| formula | symmetry | functional | result |
|---|---|---|---|
| ZrSe2I2 | C2/m | HSE | computed Eg^dir 1.94 eV; computed band gap with SOC 1.75 eV; computed minimum direct band gap with spin-orbit coupling 1.81 eV |
| K5UBr8 | I-4, #82 | HSE | computed electronic band gap 3.51 eV |
| Cs2TmLuS4 | P-3m1 | r²SCAN+rVV10 | minimum Lu–S interatomic distance 2.71 Å; minimum Tm–S interatomic distance 2.72 Å; minimum Cs–S interatomic distance 3.43 Å |
| YAg3F7 | Cm | r²SCAN | electric field gradient Vzz at Y -2.17 ×10²¹ V/m²; EFG asymmetry parameter η at the Y site 0.78 |